Simulation summary

crystal  space group  system  measured  method  remark  work function φ [eV]
Ca2 Cl2 Cu1 O2 (100)  I4/mmm, tetragonal  7.6 Å film  -  HSEsol  -  5.43
Co1 Mn2 Sn1 (110)  F-43m, cubic  4.2 Å film  -  PBEsol  -  4.30
Ag1 O2 Sr1 (110)  C2/m, monoclinic  20.0 Å film  -  TASK  -  5.05
Nb4VC5  -  (110) film, about 9 Å thick ({321} on the underlying cubic axes)  -  TM  -  3.59
Al1 Fe2 Ti3 (101)  P4/mmm, tetragonal  5.6 Å film  -  MS0  -  3.82
PdGeBi  C2/m  (100) surface, 13.1 Å film  -  r²SCAN  -  4.22
Ni2As  Fm-3m  (111) surface, 9.3 Å film  -  SOGGA  -  4.74
C1 S3 Y4 (100)  I4/mmm, tetragonal  10.8 Å film  -  r²SCAN  -  2.21
Ba1 Ca1 Zn1 (110)  P4/nmm, tetragonal  8.1 Å film  -  r²SCAN  -  2.56
Ag1 Cu4 (110)  I4/mmm, tetragonal  7.5 Å film  -  r²SCAN+D4  -  4.48
Co1 Cu1 Ni1 (100)  P4/nmm, tetragonal  6.2 Å film  -  HSE06  doubtful  4.12
SrHfPt  P4/nmm  (100) surface, 7.0 Å film  -  PBEsol  -  3.17
Ru1 V2 (0001)  P-3m1, trigonal  13.3 Å film  -  HSE06  -  4.00
CaMgAu2  -  (10-10) film, about 9 Å thick (on the ordered crystal's own axes), with Pd for the outermost Au  -  r²SCAN  -  3.20
Au2 In1 Sn1  -  slab model of the (100) surface, about 8 Å thick ({11-20} on the underlying hexagonal axes)  -  LDA  -  4.67
hexagonal ZrO  P-62m  (10-11) surface, 10.4 Å film  -  PBEsol  -  3.21
Al1 Zn3 (110)  P4/mmm, tetragonal  9.8 Å film  -  PBEsol  doubtful  4.58
As1 Ba1 Pt3 (100)  Cmcm, orthorhombic  12.7 Å film  -  r²SCAN+SOC  -  3.64
As2 Ga1 Ni7 (100)  I4/mmm, tetragonal  3.6 Å film  -  PBEsol  doubtful: the cells may differ in a second way, such as a distortion that only some of them made, so their differences needn't come from the stated change  4.72
SrCuRhSb2  P4/nmm  (100) surface, 4.5 Å film  -  PBEsol  -  3.48
AgAl6  R-3m  (11-20) surface, 7.2 Å film  -  HSE06  -  4.03
C2 Ni1 Sc1  -  slab model of the (100) surface, about 8 Å thick, with Cu for the outermost Ni  -  r²SCAN  doubtful  4.06
F8 Ni1 Pd2 (100)  C2/m, monoclinic  8.9 Å film  -  SOGGA  not the ground state; doubtful  6.78
Cu3 La2 Si1 (10-10)  P6_3/mmc, hexagonal  9.5 Å film  -  r²SCAN  -  2.40
Al8 W3 (100)  C2/m, monoclinic  13.4 Å film  -  HSE03  -  4.13
Co2 Fe3 Mn2  -  slab model of the (110) surface, about 11 Å thick (on the ordered crystal's own axes), with Pd for the outermost Co  -  HSE06  doubtful  4.29
Y3PdZn3Si2  P-62m  (10-10) surface, 11.7 Å film  -  HLE17  -  3.34
Co2 Pt1 (110)  I4/mmm, tetragonal  5.6 Å film  -  BEEF-vdW  -  5.22
Ag1 Al1 (001)  P2_1/m, monoclinic  13.3 Å film  -  HSEsol  -  4.54
As1 La2 Pd1 (001)  Cmcm, orthorhombic  4.4 Å film  -  HSE06  -  2.72
rock-salt InAs  Fm-3m  (110) surface, 16.0 Å film  InAs (F-43m): work function 4.9 eV (single crystal, (110) face, cleaved facet)  vdW-DF-cx  -  4.71
Sc5Se4S  Immm  (010) surface, 5.3 Å film  -  HSE12s  -  3.21